At the HSE06 level, the carbon-carbon pair (C_N–C_B) in h-BN (P63/mmc) (at the measured lattice, charge -1, spin 1/2, about C2v symmetry, nucleus: B with 3 N at 1.44 to 1.46 Å, 4.35 Å from the atom with the most spin) shows a ¹¹B quadrupolar coupling constant CQ of 3.58 MHz, a quadrupolar asymmetry parameter ηQ of 0.12, a N↑ − N↓ in the atom's Voronoi cell of 0.016 electrons, a net s-electron spin within the atom's projector augmented-wave sphere of 0.001 electrons and a p-projected spin magnetization within the atom's PAW sphere of 0.009 electrons.